First-principles data

At the r2SCAN+rVV10 level, a surface Mo atom (bonded to 10 Mo, and to Al of the adsorbate; 0.1 Å below the adsorbate-free surface's top heavy atom) beside intact adsorbed AlMeCl2 on adsorbate-free Mo (110) facet (coverage 0.89 per nm²) (remark: at best metastable, as a reacted form is lower) shows a shortest bond length Mo-Mo of 2.61 Å, a longest bond length Mo-Mo of 3.21 Å and a bond length Mo-Al (to the adsorbate) of 2.63 Å.